First-principles data

We ran GGA-PBEsol on Ta2NS in Amm2, orthorhombic (uniaxial strain ε = +1.2% along [010]) and found that its theoretical band gap is 0.0 eV.